Calculated properties

With rev-vdW-DF2//r²SCAN+rVV10, we obtain for tricarbonyl(trimethylenemethane)ruthenium adsorbed on Si0.5Ge0.5(100)-(2×1), with one H on each dimer atom (1.22 nm² cell) (remark: not checked against measurements; one random arrangement of the alloy) an adsorption energy for molecular (undissociated) adsorption, negative if favourable of -0.39 eV.

Calculations on an adsorbed manganese cluster of 4 atoms on single-layer MoS2 (unreacted with the surface) with r²SCAN+rVV10 in VASP (remark: this method missed its lab check; rests on an intact structure that is metastable against reacting with the surface; its magnetic state differs between methods) yield an energy of the heaped or upright form less the flat-lying form of -0.21 eV.